Computed values

1. interstitial F in amorphous In-Ga-Zn oxide (In:Ga:Zn = 2:2:1), charge -1, as a fluoride ion, with F bonded to In at 2.16 Å, In at 2.19 Å, In at 2.62 Å: r2SCAN (remark: a learned potential made the glass) largest harmonic vibrational wavenumber with only the defect atoms free to move 378 cm-1, net Bader charge of that fluorine atom -0.80 e
2. substitutional fluorine impurity (F_O) in amorphous InGaZnO4, charge +1, as a fluoride ion, with F bonded to Zn at 2.11 Å, In at 2.18 Å, Ga at 2.25 Å: r2SCAN (remark: a learned potential made the glass) largest harmonic vibrational wavenumber with only the defect atoms free to move 355 cm-1, net Bader charge of that fluorine atom -0.81 e
3. F occupying the oxygen site in amorphous 2:1:1 In-Ga-Zn oxide, charge -1, as a fluoride ion, with two electrons trapped near it, with F bonded to Ga at 1.94 Å, In at 2.14 Å: r2SCAN (remark: a learned potential made the glass; in a larger cell the conduction band may take its electrons) largest harmonic vibrational wavenumber with only the defect atoms free to move 457 cm-1, net Bader charge of that fluorine atom -0.81 e
4. F on O's site in amorphous In-Ga-Zn oxide (In:Ga:Zn = 1:1:4), charge -1, as a fluoride ion, with two electrons trapped near it, with F bonded to In at 2.12 Å, Zn at 2.16 Å: r2SCAN (remark: a learned potential made the glass; in a larger cell the conduction band may take its electrons) largest harmonic vibrational wavenumber with only the defect atoms free to move 350 cm-1, net Bader charge of that fluorine atom -0.81 e
5. Cl on O's site in amorphous In-Ga-Zn oxide (In:Ga:Zn = 1:1:2), charge +1, as a chloride ion, with Cl bonded to Ga at 2.30 Å, Zn at 2.49 Å, Zn at 2.56 Å, Zn at 2.80 Å: r2SCAN (remark: a learned potential made the glass) largest harmonic vibrational wavenumber with only the defect atoms free to move 262 cm-1, net Bader charge of that chlorine atom -0.66 e
6. a-Ga-Zn-O (Ga:Zn = 2:1) containing an F_i defect, fluoride-type F with two Zn nearest neighbors (1.97, 2.01 Å), defect in the -1 state: r2SCAN (remark: a learned potential made the glass) largest harmonic vibrational wavenumber with only the defect atoms free to move 393 cm-1, net Bader charge of that fluorine atom -0.79 e
7. Cl occupying the oxygen site in amorphous 3:1:1 In-Ga-Zn oxide, charge +1, as a chloride ion, with Cl bonded to In at 2.56 Å, In at 2.63 Å, In at 2.94 Å: r2SCAN (remark: a learned potential made the glass) largest harmonic vibrational wavenumber with only the defect atoms free to move 256 cm-1, net Bader charge of that chlorine atom -0.65 e
8. interstitial O in amorphous In-Zn oxide (In:Zn = 2:1), charge -2, as an oxide ion, with O bonded to In at 2.06 Å, In at 2.13 Å, In at 2.20 Å: r2SCAN (remark: a learned potential made the glass) largest harmonic vibrational wavenumber with only the defect atoms free to move 572 cm-1, net Bader charge of that oxygen atom -1.26 e
9. Cl on O's site in amorphous In-Zn oxide (In:Zn = 1:1), charge -1, as a chloride ion, with two electrons trapped near it, with Cl bonded to Zn at 2.34 Å, In at 2.57 Å, In at 2.87 Å: r2SCAN (remark: a learned potential made the glass; in a larger cell the conduction band may take its electrons) largest harmonic vibrational wavenumber with only the defect atoms free to move 239 cm-1, net Bader charge of that chlorine atom -0.67 e
10. a-In-Zn-O (In:Zn = 1:5) containing an F_i defect, charge state -1, fluoride ion, F–Zn bond lengths 1.99, 2.01 and 2.17 Å: r2SCAN (remark: a learned potential made the glass) largest harmonic vibrational wavenumber with only the defect atoms free to move 389 cm-1, net Bader charge of that fluorine atom -0.79 e
11. N occupying the oxygen site in amorphous 4:2:3 In-Ga-Zn oxide, charge -1, as a nitride ion, with N bonded to Ga at 1.88 Å, Zn at 2.02 Å, Zn at 2.09 Å, In at 2.22 Å: r2SCAN (remark: a learned potential made the glass) largest harmonic vibrational wavenumber with only the defect atoms free to move 614 cm-1, net Bader charge of that nitrogen atom -1.55 e
12. Cl on O's site in amorphous In-Zn oxide (In:Zn = 1:3), charge -1, as a chloride ion, with two electrons trapped near it, with Cl bonded to Zn at 2.36 Å, Zn at 2.43 Å, Zn at 2.50 Å, In at 2.81 Å: r2SCAN (remark: a learned potential made the glass; in a larger cell the conduction band may take its electrons) largest harmonic vibrational wavenumber with only the defect atoms free to move 257 cm-1, net Bader charge of that chlorine atom -0.68 e